Calculated properties

the reaction Mn(O₂CH)₂(g) + e⁻ → Mn(O₂CH)⁺(g) + O₂CH(g) + 2e⁻ was studied in r²SCAN-D4//ωB97X-D3(BJ) (remark: not checked against measurements), where its thermochemical threshold energy at 0 K equals 11.98 eV.

Within ωB97M-V//ωB97X-D3(BJ), the gas-phase dissociative electron attachment e⁻ + GaMe(OH)2 → Ga(OH)2⁻ + CH3 (remark: not checked against measurements) is found to have a thermochemical threshold energy at 0 K of 1.15 eV.